r2SCAN+rVV10 predicts that the short-circuited Co(0001)/Pca2_1-ZrO2(111)/Co(0001) heterostructure (6 cation planes thick, hcp Co strained to fit the film, abrupt single-domain model, polarization counted from cubic fluorite, at the interface that the polarization points away from) (remark: not checked against measurements; an electrode reconstructed) has a number of contacts from film O to electrode Co, normalized by interface area of 13.1 per nm², a d_min(O_film–Co_electrode) of 1.97 Å, an average O–Co contact length (O in the film, Co in the electrode) of 2.08 Å, a number of contacts from film Zr to electrode Co, normalized by interface area of 28.4 per nm², a d_min(Zr_film–Co_electrode) of 2.92 Å and an average Zr–Co contact length (Zr in the film, Co in the electrode) of 3.19 Å.